At the PBEsol level, Al substituting for Ge (site 1 of 2) in Ge3Si3N8 (space group P3) (1 in 6) (remark: doubtful) shows a total magnetization of the cell of 0.499 μB and a max. atomic spin moment ms of 0.145 μB.